Computed values

| Formula | Space group | Functional | Remark | Highest zone-center phonon [cm-1] |
|---|---|---|---|---|
| Fe₆Cu₃PdIr₂ | P4/mmm | PET-OMat-S (machine-learned potential) | without LO-TO splitting | 263 |
| MnCo₃Ga₄ | P4/mmm | DFT (PBEsol) | without LO-TO splitting | 264 |
| Zr2ZnAl | Pmmm | HSE12 | without LO-TO splitting | 279 |
| La₃Pd₂ | I4/mmm | DFT (PBEsol) | without LO-TO splitting | 114 |
| SrRhAs | P2₁3 | SevenNet-0 (machine-learned potential) | without LO-TO splitting | 243 |
| BaInAlO₄ | I4mm | SevenNet-l3i5 (machine-learned potential) | without LO-TO splitting | 761 |
| LaMn₂SiGeC | P4mm | PET-OMat-S (machine-learned potential) | without LO-TO splitting | 448 |
| LaAu₃As₂ | C2/m | PET-OMAD-S (machine-learned potential) | without LO-TO splitting | 202 |